When TlNaKPO4 (I-4) is calculated with r²SCAN, the volume is 15.9 Å³ per atom.
We ran PBEsol on the (100) NbTl2CsTe4 surface (I-42m) (16.4 Å thick) and found that its surface energy is 0.16 J/m².
When Cu substituting for Pd in ZrPdIn5 (P4/mmm) (1 in 4) is calculated with r²SCAN, the lattice constant a is 4.622 Å, the lattice constant c is 7.242 Å, the mean distance from the doped site to its 8 nearest neighbours is 2.729 Å and the change in volume per atom is -0.303 %.
When the (11-20) ordered Ga0.75Al0.25P0.75Sb0.25 surface (R3m) (7.9 Å thick) is calculated with r²SCAN, the electron affinity is 4.05 eV.
When Ag2GeS3 (P2_1/c) is calculated with LDA (remark: doubtful: it includes the strain energy of another functional's geometry), the energy of formation is -0.24 eV per atom. When Ag2GeS3 (Cmc21) is measured, the formation enthalpy is -198 kJ/mol (298 K, EMF).
We ran PET-OMat-S (machine-learned potential) on InAuSb (F-43m) and found that its volume is 26.1 Å³ per atom.
When a nanosheet of ZrSSe (P2/m) (1 monolayer) is calculated with vdW-DF, the electron affinity is 5.26 eV.
We ran BLYP+D3(BJ)-ATM on Sn incorporated on the Mg sublattice (Sn_Mg) in MgGeO3 ilmenite (1 out of 8) and found that its substitution energy is 6.07 eV.
When a neutral Mg monovacancy (V_Mg) (site 1 of 3) in Ga2Mg3O6 (R3m) (simulation box of 33 atoms) is calculated with r2SCAN+D4, the net spin moment of the cell is 2 μB and the largest spin moment on one atom is 0.659 μB.
When the (010) Al2Te3 surface (Cc) (12.7 Å thick) is calculated with MGGAC, the ionization potential is 5.68 eV.
We ran HSE06 on neutral Zr on the Sn site (Zr_Sn) in Sn3Zr5S (P6_3/mcm) (simulation box of 36 atoms) and found that its density of states within about 0.4 eV of the Fermi level is 0.412 states/eV per atom.
When cristobalite-type GeO2 (P4_12_12) is calculated with WC, the calculated widest gap near the Fermi level is 3.392 eV and the calculated gap between filled and empty levels is 3.392 eV. As measured, GeO2 (rutile, P42/mnm) has a band gap of 4.6 eV.
When the (010) ordered InP0.5As0.5 surface (Cm) (8.5 Å thick) is calculated with r2SCAN+D3(BJ)-ATM, the ionization potential is 5.30 eV.
When Bi substituting for Se (site 2 of 3) in monoclinic As2Se3 (P21/c) (1 in 24) is calculated with PET-OMat-S (machine-learned potential) (remark: doubtful: it includes the strain energy of another functional's geometry), the substitution energy is 1.12 eV.
When WNbHf2C4 (C2/m) is calculated with MACE-MPA-0 (machine-learned potential) (remark: without LO-TO splitting), the top optical phonon is 663 cm⁻¹.
We ran HISS+SOC on the (11-20) HgAsP surface (R3m) (8.7 Å thick) and found that its calculated smallest direct gap is 0.368 eV.
We ran r²SCAN on the (100) Zn7Ag5La surface (C2) (9.1 Å thick) and found that its density of states within about 0.2 eV of the Fermi level is 0.367 states/eV per atom.
We ran HSE06 on SnSrF6 (R-3) and found that its calculated widest gap near the Fermi level is 8.108 eV and its calculated gap between filled and empty levels is 8.108 eV.
When the (110) NbK3Se2Te2 surface (Fmm2) (16.2 Å thick) is calculated with HISS, the calculated smallest direct gap is 2.369 eV.
We ran MACE-MPA-0 (machine-learned potential) on ordered CdSe0.5Te0.5 (Pmc2_1) and found that its energy of formation is -0.56 eV per atom.
We ran PET-MAD-S 1.6 (machine-learned potential) on the (10-10) RuMgAs surface (P-62m) (17.3 Å thick) and found that its surface energy is 1.49 J/m².
We ran HISS on the (11-20) surface of TlSbTeO6 (P312) (5.3 Å film) and found that its calculated band gap is 4.03 eV.
We ran r2SCAN+SOC on Sn incorporated on the Sb sublattice (Sn_Sb) (next to 1 Au, 2 Pt and 1 Sb) in AuPt3Sb8 (R-3) (1 out of 16) (remark: doubtful: it includes the strain energy of another functional's geometry) and found that its substitution energy is -0.13 eV.
We ran PBEsol on O incorporated on the F sublattice (O_F) in PrSF (P4/nmm) (12.5% O-doped) and found that its lattice constant a is 3.871 Å, its lattice constant c is 6.849 Å, its mean distance from the doped site to its 8 nearest neighbours is 2.589 Å and its change in volume per atom is -1.192 %.